crystal, symmetry, system, functional, result, measured
orthorhombic ZnBe₂Te₃, "Imm2, #44", temperature: 300, r2SCAN+rVV10, "κ_ph ∥ c (300 K, BTE, r2SCAN) 19.99 W/m-K", -
tetragonal Cu₂GaAlTe₄, "I4̄, #82", temperature: 300, r2SCAN+rVV10, "κ_ph ∥ c (300 K, BTE, r2SCAN) 12.08 W/m-K", -
triclinic AgCdO₂, "P1̄, #2", "temperature: 300, grain: 20", r2SCAN meta-GGA, "κ_ph ∥ c (300 K, BTE, r2SCAN) 6.10 W/m-K", -
trigonal Tb₇Cu₃Te₁₂, "P31m, #157", temperature: 300, r2SCAN meta-GGA, "κ_ph ∥ c (300 K, BTE, r2SCAN) 1.20 W/m-K", -
tetragonal MgCdZn₂Te₄, "I4̄, #82", temperature: 300, r2SCAN meta-GGA, "κ_ph ∥ c (300 K, BTE, r2SCAN) 6.86 W/m-K", -
triclinic LuMoO₄, "P1̄, #2", temperature: 300, r2SCAN meta-GGA, "κ_ph ∥ c (300 K, BTE, r2SCAN) 6.12 W/m-K", -
chalcopyrite ZnSnAs2, I-42d, temperature: 300, r2SCAN meta-GGA, "κ_ph ∥ c (300 K, BTE, r2SCAN) 18.06 W/m-K", "thermal conductivity = 15 W/(m K) (chalcopyrite, 300 K)"
CuCdAlTe3, I-42d, temperature: 300, r2SCAN+rVV10, "κ_ph ∥ c (300 K, BTE, r2SCAN) 3.21 W/m-K", -
CuMg2AlSe4, I-4, temperature: 300, r2SCAN+rVV10, "κ_ph ∥ c (300 K, BTE, r2SCAN) 6.09 W/m-K; Δκ_L/κ_L from natural to isotopically pure composition (r2SCAN+vdW, 300 K) 1.8 %", -
rhombohedral Ca₃SnSe₄, "R3̄m, #166", temperature: 300, r2SCAN meta-GGA, "κ_ph ∥ c (300 K, BTE, r2SCAN) 1.38 W/m-K", -
tetragonal CuCd₂GaTe₄, "I4̄, #82", temperature: 300, r2SCAN+rVV10, "κ_ph ∥ c (300 K, BTE, r2SCAN) 4.45 W/m-K", -
orthorhombic HgCdSeS, "I2₁2₁2₁, #24", temperature: 300, r2SCAN meta-GGA, "κ_ph ∥ c (300 K, BTE, r2SCAN) 0.54 W/m-K", -